DFT results

| compound | symmetry | system | theory | remark | result |
|---|---|---|---|---|---|
| amorphous In-Ga oxide (In:Ga = 1:1) | - | O atom (bonded to 3 In and 1 Ga; 3.12 Å from the defect) at an O vacancy (charge 0; the missing O was bonded to 1 In and 2 Ga; nearest metals Ga at 1.4 Å, Ga at 1.6 Å, In at 2.6 Å, In at 3.8 Å and In at 3.9 Å) | r²SCAN | not checked against measurements; a learned potential made the glass; with the core hole its sign may differ | initial-state contribution to the O 1s binding energy shift from the average over O atoms in the defect-free film -0.17 eV; initial-state chemical shift of the O 1s XPS binding energy from the same atom's defect-free value -0.14 eV |
| gaseous As(NCO)3 | - | name: tris(isocyanato)arsine | ωB97M-V without VV10//ωB97X-D3(BJ) | - | molecular dipole moment 2.14 D |
| Pt | No. 225 | free-standing (111) slab, 1.36 nm thick,, 6-layer slab | PBEsol | this method missed its lab check on elements' work functions | work function Φ 5.87 eV |
| V + Sr system (two neutral atoms in free space) | - | lowest state found, referenced to the free atoms | scalar-relativistic LDA | not checked against measurements | potential energy of interaction with the atoms 2 Å apart 0.228 eV; potential energy of interaction with the atoms 2.2 Å apart -0.689 eV; potential energy of interaction with the atoms 2.4 Å apart -1.076 eV; potential energy of interaction with the atoms 2.6 Å apart -1.175 eV |
| bare W(110) | - | reaction [C5H7O2]* + WCl5 → Cl* + [C5H7O2]WCl4* at a full inhibitor layer of acetylacetone (enol) (bound by Hacac → C5H7O2* + ½ H2; 2.7 per nm²), 1.48 nm² cell, gas at 10 Pa | transition-state theory on optB88-vdW//r²SCAN+rVV10 | not checked against measurements; from a constrained structure, not a true saddle; the top may be a constrained point on the way into the layer; with estimated vibrations | log10(k_rev/s⁻¹) at 400 °C 6.6 |
| non-crystalline In–Ga–Zn oxide with [In]:[Ga]:[Zn] = 2:1:1 | - | O atom (bonded to 3 In and 1 Ga at 1.86 to 2.37 Å), defect-free, melt-quenched sample 4 | r²SCAN with semicore states | such values missed their lab check; a learned potential made the glass; the sign means little, as η is near 1 | ¹⁷O C_Q 1.66 MHz |
| reaction Si2H6* → 2 SiH3* on Si/Ti-terminated C54-TiSi2(131) (axes a < b < c) | - | - | harmonic transition-state theory on RPBE//rev-vdW-DF2 | - | log10 k_fwd (s⁻¹) at 200 °C 4.8; log10 k_fwd (s⁻¹) at 300 °C 6.1; log10 k_fwd (s⁻¹) at 400 °C 7.0; log10 kb (s⁻¹ per site, unit coverages) at 300 °C -3.9; log10 of the reactive sticking coefficient at 300 °C -5.0 |
| perovskite SrTiO3 with 1 Y for Ti and 1 Ta for Ti in 8 formula units | - | lowest arrangement found, stress-free, space group P1, pseudocubic axes a ≤ b ≤ c | LDA | not checked against measurements | a 3.913 Å; lattice parameter b 3.916 Å; unit-cell edge length c 3.925 Å; V/Z 60.14 Å³; average M–X–M angle between connected octahedra 162.9 °; max(abs(α − 90°), abs(β − 90°), abs(γ − 90°)) 0.2 ° |
| silicon-doped InAs (F-43m) with a dopant concentration of 2.8×10²⁰ atoms/cm³ (1.56% of the arsenic replaced) | - | non-SOC calculation, ordered array of charge-neutral dopants, undoped r2SCAN+rVV10 cell parameters | TASK on r²SCAN geometries | the same calculation in HSE06 missed its lab check | calculated carrier-induced bandgap shift at matched hole density (undoped host, uniform neutralising background) 0.006 eV; upward shift of the absorption onset energy (pristine host, same hole density, uniform neutralising background) 0.251 eV; optical effective mass m*_opt of the dopant-free host with as many holes and a uniform neutralizing background 0.452 mₑ; ħω_p (unscreened, undoped host with jellium background, equal hole density) 0.920 eV |
| the reaction SiClI3* → SiClI2* + I* on Co/Si-terminated CoSi(100) | - | - | rev-vdW-DF2 | this method missed its lab check; an adsorbate has partly split | forward activation barrier from the adsorbed reactant 0.03 eV |
| single Cr atom on bicrystalline freestanding monolayer h-BN, 21.8° tilt boundary, 5-7 ring structure with N-N bonds | - | transition-state structure for through-plane migration across the sheet | r²SCAN+rVV10 | - | out-of-plane position relative to the sheet center plane 2.10 Å; Bader charge on the Cr atom 0.47 e; m_Hirshfeld(Cr) 5.03 μ_B; M_tot 6 μ_B; shortest Cr–N interatomic distance 2.03 Å; sheet distortion energy (E_dist) 1.68 eV |
| cubic In2O3 | - | Mn at an interstitial site, in the lowest-lying minimum on its diffusion path | PBEsol | not checked against measurements | charge-state +2 relaxation volume, Fermi level pinned to the valence band edge 10.7 Å³; trace of the relaxation volume tensor for q = +2, EF at the CBM 21.3 Å³ |